formula & space group & case & theory & remark & result \\
\hline
La$_{4}$NiGa$_{3}$ & Pmm2 & - & r2SCAN meta-GGA & - & a-axis lattice constant 4.326 Å; length of lattice vector b 4.599 Å; unit-cell edge length c 10.64 Å \\
Hf$_{3}$Ta$_{4}$C$_{7}$ & P$\bar{1}$ & Zr atom occupying a Hf lattice site (site 2 of 2), site fraction 1/6 & r2SCAN meta-GGA & - & a-axis lattice constant 3.205 Å; length of lattice vector b 5.561 Å; unit-cell edge length c 9.615 Å; average nearest-neighbor distance at the 6-coordinate dopant site 2.317 Å; ΔV$_{atom}$/V$_{atom}$ 0.319 % \\
NiAgCuAl$_{4}$ & Pm & - & DFT (PBEsol) & doubtful: the k-mesh, or the interpolation on it, may be too coarse & a-axis lattice constant 4.878 Å; length of lattice vector b 2.819 Å \\
BeHg$_{3}$Te$_{4}$ & Amm2 & Au atom occupying a Hg lattice site (site 2 of 2), site fraction 1/12 & r2SCAN meta-GGA & - & a-axis lattice constant 4.438 Å; length of lattice vector b 8.955 Å; unit-cell edge length c 12.72 Å; average nearest-neighbor distance at the 4-coordinate dopant site 2.692 Å; ΔV$_{atom}$/V$_{atom}$ -1.139 % \\